Calculated properties

r2SCAN+rVV10, harmonic gives BiGaO3 (space group #8) a frequency of the lowest-lying optic mode at the Brillouin-zone centre (r²SCAN, imaginary taken as negative) of 81 cm^-1, an ω_max(Γ) (r2SCAN, no LO-TO splitting) of 655 cm^-1, a lowest r2SCAN phonon frequency at zone-boundary points q = G/2 (negative if imaginary) of -35 cm^-1, a r2SCAN most negative phonon frequency (0 if no imaginary modes) of -35 cm^-1 and a phonon cutoff frequency from r2SCAN of 735 cm^-1.